DFT results

Cs2IrCl2F4 (space group I4/mmm) by DFT-HSE06 -> calculated minimum vertical gap between the valence and conduction bands 1.95 eV
ordered Y3AsTe0.5S1.5 (space group C2/m) by DFT-r2SCAN -> unscreened Drude ħω_p 3.30 eV, smallest principal value of unscreened ħω_p 2.88 eV, position of the lowest plasmon resonance 1.94 eV, optical transparency window width ΔE above the plasmon 0.00 eV, absorptance averaged over the solar spectrum in the opaque limit 50 %, visible light transmission (VLT) through a 10 nm film 71 %
C15H11NOS2 (space group P-1) by r2SCAN+rVV10 -> elastic tensor component C24 9.1 GPa, elastic tensor component C25 -1.0 GPa, elastic tensor component C26 -2.1 GPa, elastic tensor component C34 0.0 GPa, elastic tensor component C35 0.0 GPa, elastic tensor component C36 0.4 GPa
Ca3CrTa3N8 (space group R-3m) by DFT-r2SCAN -> in-plane (ab) hole effective mass 0.80 mₑ, effective mass of holes in the c direction 2.6 mₑ